CrK2Cl4 (Pbam) by PBE => formation energy from the elements -1.54 eV/atom; vs expt.: CrK2Cl4 (phase not stated): formation enthalpy -303.6 kcal/mol
I3Cl (P-1) by r2SCAN+D4 => formation energy from the elements -0.11 eV/atom
Cs3NbSn5 (Cmcm) by r2SCAN => formation energy from the elements -0.22 eV/atom
NbOCl3 (P42nm) by r2SCAN+D4 => formation energy from the elements -1.98 eV/atom; vs expt.: NbOCl3 (P42/mnm): formation enthalpy -879.5 kJ/mol, or -1.823 eV/atom (298 K)
Rh6WVB2 (Fm-3m) by r2SCAN => formation energy from the elements -0.08 eV/atom
RuSrO3 (Pnma) by PBE => formation energy from the elements -1.78 eV/atom
CrCo3LiO5 (C2) by r2SCAN+U => formation energy from the elements -1.66 eV/atom
CuNd2O4 (Cmce) by r2SCAN => formation energy from the elements -2.78 eV/atom
MnHg3Se4 (Pmn21) by r2SCAN => formation energy from the elements -0.42 eV/atom
NaF6B (P-1) by r2SCAN => formation energy from the elements -2.38 eV/atom
MoAs2P6 (C2/m) by r2SCAN => formation energy from the elements -0.16 eV/atom
monoclinic YO2H by r2SCAN => formation energy from the elements -2.87 eV/atom